Calculated properties

Crystal, System, Functional, Remark, "O 1s binding energy (referenced to the vacuum level of the adsorbate-free surface, calibrated to one measured line) [eV]", Binding energy offset of the oxygen 1s photoemission peak from the substrate's own peak [eV]
OH-terminated amorphous SiO2 (4.1 OH nm⁻²), "surface O atom (bonded to Si, and to Si of the adsorbate; accepting an H bond from O; 1.1 Å below the adsorbate-free surface's top heavy atom) beside reacted SiCl2 (inserted into a surface Si-O bond), surface coverage 0.69 nm⁻²", HSE06 ΔSCF on r²SCAN+rVV10 geometries, "its lab check passed, but had no case like this; one small patch, and a learned potential made the glass; the surface is metastable, as it has a lower form; other products may be lower", 538.32, 0.15